- KLaSn2O6 (space group #123), P = 5 GPa: CHGNet 0.3.0 (machine-learned potential) mean atomic volume 13.5 Å^3/atom
- ordered Ge0.5Sn2.5N4 (space group #166): DFT (PBEsol) mean atomic volume 12.7 Å^3/atom